Computed values

Compound, Symmetry, Functional, Average volume per atom [Å^3/atom]
CrRh₃, Pm3̄m, SevenNet-l3i5 (machine-learned potential), 13.8
Sc₂N, P3̄m1, PBEsol, 15.8